With r2SCAN+rVV10, we obtain for In0.85Zn0.15Ox glass (remark: a learned potential made the glass) a high-frequency dielectric constant ε∞ of 4.53 and an ε_static of 15.2.